First-principles data

Q: What does RPBE give for L10 NiFe?
A: The density of states within about 0.4 eV of the Fermi energy is 0.693 states/eV per atom, the spin polarization near the Fermi level is -39.53 % and the largest local magnetic moment (spin contribution) is 2.575 μ_B.
In the lab, Fe0.5Ni0.5 (alloy, Fm-3m) shows an ordered moment of 2.6 μB (for Fe, neutron diffraction and magnetometry).

Q: What does GFN1-xTB (tight binding) give for SnSi₅C₃Ge₃ (space group P1)?
A: The density of states within about 0.4 eV of the Fermi energy is 0.209 states/eV per atom.

Task: estimate the GGA-PBE result for a neutral ruthenium antisite on the aluminum site in Heusler NbRu₂Al (periodic cell with 32 atoms).
Answer: density of states within about 0.4 eV of the Fermi energy 0.353 states/eV per atom

Task: estimate the GGA-PBEsol result for Mg5Pb (space group P-62m).
Answer: density of states within about 0.4 eV of the Fermi energy 0.426 states/eV per atom

Task: estimate the GGA-PBE result for Ti substituting for In (next to 1 As and 3 Sb) in InGaAsSb (space group P3m1) (1 in 8).
Answer: density of states within about 0.4 eV of the Fermi energy 0.148 states/eV per atom, spin polarization near the Fermi level 42.34 %, total magnetization of the cell 0.724 μ_B and largest local magnetic moment (spin contribution) 0.569 μ_B

Q: What does GGA-PBEsol give for TiNbCN (space group I4̄m2)?
A: The density of states within about 0.4 eV of the Fermi energy is 0.337 states/eV per atom.

Q: What does GGA-PBE give for a neutral tungsten antisite on the silicon site in WSiC₂ (space group P6₃mc) (periodic cell with 32 atoms)?
A: The density of states within about 0.4 eV of the Fermi energy is 0.411 states/eV per atom.

Task: estimate the r2SCAN+rVV10 result for a nickel dopant on an aluminum site in ThAl₂ (space group Fd3̄m) (1 in every 16 substituted).
Answer: density of states within about 0.4 eV of the Fermi energy 0.767 states/eV per atom